* AlPd4Ac (Cmmm): r²SCAN ρλ product along the least favorable axis 29.6 ×10⁻¹⁶ Ω m²
* La2GeSi (Amm2): r²SCAN ρλ product along the least favorable axis 57.8 ×10⁻¹⁶ Ω m²
* In2AuPd3Ca2 (P3m1): r²SCAN ρλ product along the least favorable axis 19.8 ×10⁻¹⁶ Ω m²
* Rh15La5B4 (P4/mmm): r²SCAN ρλ product along the least favorable axis 30.3 ×10⁻¹⁶ Ω m², degree of transport spin polarisation -9 %
* NbCoTe2 (P21/c): r2SCAN+rVV10 ρλ product along the least favorable axis 127 ×10⁻¹⁶ Ω m²
* Lu5Ir3 (P63/mcm): r²SCAN ρλ product along the least favorable axis 30.3 ×10⁻¹⁶ Ω m²
* Ir2TaCa (P4/mmm): r²SCAN ρλ product along the least favorable axis 20.8 ×10⁻¹⁶ Ω m²
* Pd4Tm3Ge4 (Immm): r²SCAN ρλ product along the least favorable axis 27.2 ×10⁻¹⁶ Ω m²
* Ga2CuMgSr (Imm2): r²SCAN ρλ product along the least favorable axis 14.7 ×10⁻¹⁶ Ω m²
* GaY (Cmcm): r²SCAN ρλ product along the least favorable axis 31.3 ×10⁻¹⁶ Ω m², degree of transport spin polarisation 38 %
* Y8GeSi3Te4 (R-3m): r2SCAN+rVV10 ρλ product along the least favorable axis 104 ×10⁻¹⁶ Ω m²
* GaIrNb (P-62m): r²SCAN ρλ product along the least favorable axis 31.9 ×10⁻¹⁶ Ω m²
* In2PtMg6 (P-62m): r²SCAN ρλ product along the least favorable axis 15.0 ×10⁻¹⁶ Ω m²
* Pd5In2Ge (Pbam): r²SCAN ρλ product along the least favorable axis 20.0 ×10⁻¹⁶ Ω m²
* HfNi2Si (P63/mmc): r²SCAN ρλ product along the least favorable axis 21.1 ×10⁻¹⁶ Ω m², degree of transport spin polarisation 12 %
* Al2Au8Cu (P-1): r²SCAN ρλ product along the least favorable axis 16.0 ×10⁻¹⁶ Ω m²